DFT results

| Compound | System | Theory | Remark | ΔBE(Ru 3d5/2) vs. the substrate peak [eV] |
|---|---|---|---|---|
| bare (110) face of RuAl | surface Ru atom (bonded to 6 Al and 4 Ru, and to F and Si of the adsorbate; level with the adsorbate-free surface's top heavy atom) beside intact adsorbed SiF4, adsorbate coverage of 1.00 per nm² | PBEsol ΔSCF on r2SCAN+rVV10 geometries | its lab check passed, but had no case like this; partly dissociated, with a bond stretched by over 18%; at best metastable, as a reacted form is lower | -0.08 |